- a free-standing (100) film of 4 cation layers cut from polar orthorhombic (Pca21) ZrO2, polar axis c, bare: one-shot HSE06 on r²SCAN+rVV10 orbitals and geometries (remark: not checked against measurements; it may have no barrier to the lower form; only metastable; the k-mesh can miss a band edge) electron affinity (from the bulk band edge, face with the higher vacuum level) 3.19 eV, electron affinity (from the bulk band edge, face with the lower vacuum level) 2.85 eV